Calculated properties

Crystal; System; Method; Remark; Result
clean Cu(111) surface after uptake of 6.1 N atoms/nm²; reaction 1/2 N2(g) → N(surface), 0.66 nm² surface cell; RPBE//r2SCAN+rVV10; "r2SCAN+rVV10 missed its lab check; a rebuilt layer, which a real surface needn't reach"; "mean energy of reaction for building up this coverage from zero 1.71 eV; incremental reaction energy, averaged from 4.6 per nm² up to this coverage 1.95 eV"
rearranged form of bare monoclinic HfO2(001), after adsorbing 8.5 HF per nm²; reaction HF(g) → HF(surface, split or whole), 1.05 nm² cell; (RPA+rSE)@PBEsol//r2SCAN+rVV10; "not checked against measurements; a rebuilt layer, which a real surface needn't reach; rSE may overbind here"; mean energy of reaction for building up this coverage from zero -2.00 eV
reconstructed hydroxylated hexagonal La2O3(0001) with OH groups after adsorption of 0.8 HF/nm²; reaction HF(g) → HF(surface, split or whole), 1.20 nm² surface cell; rev-vdW-DF2//r2SCAN+rVV10; "not checked against measurements; a rebuilt layer, which a real surface needn't reach"; mean energy of reaction for building up this coverage from zero -1.89 eV
initially clean NiAl(110) after adsorption of 4.3 Br atoms per nm²; reaction HBr(g) → Br(surface) + 1/2 H2(g), 0.92 nm² surface cell; RPBE//r2SCAN+rVV10; r2SCAN+rVV10 missed its lab check; mean energy of reaction for building up this coverage from zero -0.76 eV
(10-10) face of beta-Si3N4, initially pristine, after chlorine adsorption to a coverage of 1.5 atoms per nm²; reaction Cl(g) → Cl(surface), 1.32 nm² surface cell; RPBE//r2SCAN+rVV10; "not checked against measurements; a rebuilt layer, which a real surface needn't reach"; mean energy of reaction for building up this coverage from zero -4.28 eV
initially bare Ag(100), after adsorbing 3.0 Cl per nm²; reaction 1/2 Cl2(g) → Cl(surface), 1.33 nm² cell; RPBE//r2SCAN+rVV10; r2SCAN+rVV10 missed its lab check; "mean energy of reaction for building up this coverage from zero -1.38 eV; incremental reaction energy, averaged from 0.8 per nm² up to this coverage -1.38 eV"
HF/GaAs(110) (4.4 molecules nm⁻² adsorbed on the clean surface); reaction HF(g) → HF(surface, split or whole), 1.35 nm² surface cell; HSE06//r2SCAN+rVV10; r2SCAN+rVV10 missed its lab check on metals; "mean energy of reaction for building up this coverage from zero -0.87 eV; incremental reaction energy, averaged from 2.2 per nm² up to this coverage -0.93 eV"
H-passivated Si(110) slab, one H per top Si atom, with 0.8 HF per square nanometre adsorbed on it; reaction HF(g) → HF(surface, split or whole), 1.25 nm² surface cell; HSE06//r2SCAN+rVV10; "r2SCAN+rVV10 missed its lab check on metals; a rebuilt layer, which a real surface needn't reach"; mean energy of reaction for building up this coverage from zero -0.52 eV
initially bare W(110), after adsorbing 3.5 Cl per nm²; reaction HCl(g) → Cl(surface) + 1/2 H2(g), 0.85 nm² cell; r2SCAN+rVV10; this method missed its lab check; mean energy of reaction for building up this coverage from zero -2.12 eV
initially bare Pd(111), after adsorbing 7.6 H per nm²; reaction H(g) → H(surface), 0.79 nm² cell; RPBE//r2SCAN+rVV10; "r2SCAN+rVV10 missed its lab check; its electronic state is in doubt; r2SCAN+rVV10's magnetism here may be an artefact"; mean energy of reaction for building up this coverage from zero -2.63 eV
initially bare InP(110), after adsorbing 2.7 Cl per nm²; reaction 1/2 Cl2(g) → Cl(surface), 1.47 nm² cell; rev-vdW-DF2//r2SCAN+rVV10; "r2SCAN+rVV10 missed its lab check on metals; a rebuilt layer, which a real surface needn't reach"; "mean energy of reaction for building up this coverage from zero -1.72 eV; incremental reaction energy, averaged from 1.4 per nm² up to this coverage -1.89 eV"
clean Ru(0001) surface after uptake of 11.9 N atoms/nm²; reaction N(g) → N(surface), 0.76 nm² surface cell; RPBE//r2SCAN+rVV10; "r2SCAN+rVV10 missed its lab check; a rebuilt layer, which a real surface needn't reach"; mean energy of reaction for building up this coverage from zero -4.87 eV